Computed values

RhAl (Pm-3m), free-standing 1.33 nm diameter [111] nanowire, 54 atoms per repeat, as Al27Rh27, 300 K, current along the wire; RPBE on rescaled r2SCAN geometries (remark: not checked against measurements); ballistic conductance 5.86 G₀; ballistic conductance per cross-sectional area 0.319 ×10¹⁵ S/m²; ratio to the bulk's ballistic conductance per area 0.749; ratio to the bulk's conductivity (at the same constant relaxation time) 0.245
Nb (niobium metal) (Im-3m), freestanding [100]-oriented nanowire, 1.06 nm in diameter,, temperature 300 K, axial current flow, 16 atoms in the 1D unit cell; RPBE on rescaled r2SCAN geometries (remark: not checked against measurements; the k-mesh may miscount a channel; run without spin, though it may be magnetic); ballistic conductance 11.2 G₀; ballistic conductance per cross-sectional area 0.972 ×10¹⁵ S/m²; ratio to the bulk's ballistic conductance per area 0.514; ratio to the bulk's conductivity (at the same constant relaxation time) 0.354
Ag (Fm-3m), free-standing 0.46 nm diameter [100] nanowire, 4 atoms per repeat, 300 K, current along the wire; PBEsol on rescaled r2SCAN geometries (remark: not checked against measurements); ballistic conductance 3.00 G₀; ballistic conductance per cross-sectional area 1.42 ×10¹⁵ S/m²; ratio to the bulk's ballistic conductance per area 1.63; ratio to the bulk's conductivity (at the same constant relaxation time) 1.09
PtSi (platinum silicide) (Pnma), freestanding [001]-oriented nanowire, 0.62 nm in diameter,, 12 atoms per unit cell, composition Pt6Si6, T = 300 K, transport along the wire axis; RPBE on rescaled r2SCAN geometries (remark: not checked against measurements; partly reconstructed from the ideal cut; gapped, so only thermal carriers conduct and the value is very unsure); ballistic conductance 0.167 G₀; ballistic conductance per cross-sectional area 0.0417 ×10¹⁵ S/m²; ratio to the bulk's ballistic conductance per area 0.109; ratio to the bulk's conductivity (at the same constant relaxation time) 0.0209
TiSi (titanium monosilicide) (Pnma), freestanding [001]-oriented nanowire, 0.55 nm in diameter,, 8 atoms per unit cell, composition Ti4Si4, T = 300 K, transport along the wire axis; RPBE on rescaled r2SCAN geometries (remark: not checked against measurements; very sensitive to the Fermi level); ballistic conductance 1.61 G₀; ballistic conductance per cross-sectional area 0.515 ×10¹⁵ S/m²; ratio to the bulk's ballistic conductance per area 2.19; ratio to the bulk's conductivity (at the same constant relaxation time) 1.51; share of the ballistic conductance in the majority spin channel 100 %
NbP (niobium phosphide) (I4_1md), freestanding [100]-oriented nanowire, 0.49 nm in diameter,, 4 atoms per unit cell, composition Nb2P2, T = 300 K, transport along the wire axis; PBEsol on rescaled r2SCAN geometries (remark: not checked against measurements); ballistic conductance (Fermi level shifted by -0.2 eV) 1.98 G₀; ballistic conductance (Fermi level shifted by -0.1 eV) 1.24 G₀; ballistic conductance (Fermi level shifted by +0.1 eV) 0.914 G₀; ballistic conductance (Fermi level shifted by +0.2 eV) 1.01 G₀
TiAl (titanium aluminide) (P4/mmm), freestanding [110]-oriented nanowire, 0.47 nm in diameter,, indices of the four-atom cell, 3 atoms per repeat, as Al2Ti, 300 K, current along the wire; RPBE on rescaled r2SCAN geometries (remark: not checked against measurements; the relaxation wasn't fully converged); ballistic conductance (Fermi level shifted by -0.2 eV) 2.93 G₀; ballistic conductance (Fermi level shifted by -0.1 eV) 2.53 G₀; ballistic conductance (Fermi level shifted by +0.1 eV) 3.22 G₀; ballistic conductance (Fermi level shifted by +0.2 eV) 3.50 G₀
Au (gold) (Fm-3m), freestanding [110]-oriented nanowire, 0.73 nm in diameter,, temperature 300 K, axial current flow, 7 atoms in the 1D unit cell; r2SCAN meta-GGA (remark: not checked against measurements); ballistic conductance (Fermi level shifted by -0.2 eV) 4.99 G₀; ballistic conductance (Fermi level shifted by -0.1 eV) 5.00 G₀; ballistic conductance (Fermi level shifted by +0.1 eV) 5.61 G₀; ballistic conductance (Fermi level shifted by +0.2 eV) 6.02 G₀
Pt (platinum) (Fm-3m), freestanding [111]-oriented nanowire, 1.25 nm in diameter,, temperature 300 K, axial current flow, 55 atoms in the 1D unit cell; RPBE on rescaled PBEsol geometries (remark: not checked against measurements); ballistic conductance 9.44 G₀; ballistic conductance per cross-sectional area 0.578 ×10¹⁵ S/m²; ratio to the bulk's ballistic conductance per area 0.291; ratio to the bulk's conductivity (at the same constant relaxation time) 0.110
CoSi (cobalt monosilicide) (P2_13), freestanding [110]-oriented nanowire, 0.81 nm in diameter,, 30 atoms per unit cell, composition Co15Si15, T = 300 K, transport along the wire axis; r2SCAN meta-GGA (remark: not checked against measurements; magnetic here, unlike the bulk, perhaps spuriously); ballistic conductance 1.80 G₀; ballistic conductance per cross-sectional area 0.274 ×10¹⁵ S/m²; ratio to the bulk's ballistic conductance per area 4.16; ratio to the bulk's conductivity (at the same constant relaxation time) 4.86; share of the ballistic conductance in the majority spin channel 46 %
RhSi (rhodium silicide) (Pnma), freestanding [010]-oriented nanowire, 0.58 nm in diameter,, 6 atoms per unit cell, composition Rh3Si3, T = 300 K, transport along the wire axis; PBEsol on rescaled r2SCAN geometries (remark: not checked against measurements); ballistic conductance 1.99 G₀; ballistic conductance per cross-sectional area 0.586 ×10¹⁵ S/m²; ratio to the bulk's ballistic conductance per area 1.54; ratio to the bulk's conductivity (at the same constant relaxation time) 0.967
Al (aluminum) (Fm-3m), freestanding [111]-oriented nanowire, 0.45 nm in diameter,, temperature 300 K, axial current flow, 7 atoms in the 1D unit cell; r2SCAN meta-GGA (remark: not checked against measurements); ballistic conductance (Fermi level shifted by -0.2 eV) 1.96 G₀; ballistic conductance (Fermi level shifted by -0.1 eV) 2.00 G₀; ballistic conductance (Fermi level shifted by +0.1 eV) 2.33 G₀; ballistic conductance (Fermi level shifted by +0.2 eV) 3.02 G₀
MoSi2 (molybdenum disilicide) (I4/mmm), freestanding [110]-oriented nanowire, 1.65 nm in diameter,, 72 atoms per unit cell, composition Mo24Si48, T = 300 K, transport along the wire axis; r2SCAN meta-GGA (remark: not checked against measurements; the k-mesh may miscount a channel); ballistic conductance 4.61 G₀; ballistic conductance per cross-sectional area 0.168 ×10¹⁵ S/m²; ratio to the bulk's ballistic conductance per area 1.49; ratio to the bulk's conductivity (at the same constant relaxation time) 0.474
MoP (P-6m2), free-standing 0.48 nm diameter [2-1-10] nanowire, 4 atoms per repeat, as Mo2P2, 300 K, current along the wire; PBEsol on rescaled r2SCAN geometries (remark: not checked against measurements); ballistic conductance (Fermi level shifted by -0.2 eV) 1.31 G₀; ballistic conductance (Fermi level shifted by -0.1 eV) 2.62 G₀; ballistic conductance (Fermi level shifted by +0.1 eV) 2.00 G₀; ballistic conductance (Fermi level shifted by +0.2 eV) 2.00 G₀
WC (tungsten carbide) (P-6m2), freestanding [2-1-10]-oriented nanowire, 1.09 nm in diameter,, 26 atoms per unit cell, composition W13C13, T = 300 K, transport along the wire axis; r2SCAN meta-GGA (remark: not checked against measurements; magnetic here, unlike the bulk, perhaps spuriously; functionals differ widely on its moments; its moments gain little, and may vanish with more k-points; another spin state competes); ballistic conductance (Fermi level shifted by -0.2 eV) 5.18 G₀; ballistic conductance (Fermi level shifted by -0.1 eV) 6.61 G₀; ballistic conductance (Fermi level shifted by +0.1 eV) 8.20 G₀; ballistic conductance (Fermi level shifted by +0.2 eV) 8.85 G₀
IrSi (iridium monosilicide) (Pnma), freestanding [001]-oriented nanowire, 0.42 nm in diameter,, 6 atoms per unit cell, composition Ir3Si3, T = 300 K, transport along the wire axis; RPBE on rescaled r2SCAN geometries (remark: not checked against measurements; partly reconstructed from the ideal cut); ballistic conductance (Fermi level shifted by -0.2 eV) 0.570 G₀; ballistic conductance (Fermi level shifted by -0.1 eV) 0.409 G₀; ballistic conductance (Fermi level shifted by +0.1 eV) 0.407 G₀; ballistic conductance (Fermi level shifted by +0.2 eV) 0.641 G₀